DFT results

Formula; Symmetry; System; Method; Result
chromium titanium aluminum carbide; P6_3/mmc; +1.12% [11-20]/[0001] shear strain; DFT (PBEsol); "density of states within about 0.4 eV of the Fermi level 0.671 states/eV per atom; spin polarisation near the Fermi level 15.16 %; largest spin moment on one atom 0.648 μB; energy relative to the unstrained cell 0.576 meV/atom; shear stress 1.576 GPa"
Y5HfN6; C2/m; at p = 15 GPa; r2SCAN meta-GGA; density of states within about 0.4 eV of the Fermi level 0.113 states/eV per atom
Sc4TeS2; Cmcm; +1.5% biaxial strain in the (010) plane; DFT (PBEsol); "density of states within about 0.4 eV of the Fermi level 0.604 states/eV per atom; energy relative to the unstrained cell 2.747 meV/atom; mean in-plane stress, positive in tension 1.505 GPa"
Ba4Sr6PdAu; Pmmm; -; BEEF-vdW; density of states within about 0.4 eV of the Fermi level 1.108 states/eV per atom
BiAsSe; Pnma; -; DFT-LDA; density of states within about 0.4 eV of the Fermi level 0.124 states/eV per atom
W2MoCo2Ni7; C2/m; (010) plane strained biaxially by -1.5%; DFT (PBEsol); "density of states within about 0.4 eV of the Fermi level 1.013 states/eV per atom; energy relative to the unstrained cell 6.992 meV/atom; mean in-plane stress, positive in tension -6.493 GPa"
Au2AgPd7Sn2; Cm; -; DFT-LDA; density of states within about 0.4 eV of the Fermi level 0.465 states/eV per atom
Ti4ZnRh; P4/nmm; uniaxial [110] strain of +0.75%; DFT (PBEsol); "density of states within about 0.4 eV of the Fermi level 0.740 states/eV per atom; energy relative to the unstrained cell 0.288 meV/atom; uniaxial stress, positive in tension 1.150 GPa"